DFT results

r2SCAN with HSE06 band edges predicts that V_O in TiGeO4 (Cmmm, No. 65) (Wyckoff site 4h, x = 0.2, y = 0, z = 0.5) (remark: further charges may be stable) has an emission FWHM at room temperature for hole capture in charge state +1 of 0.56 eV.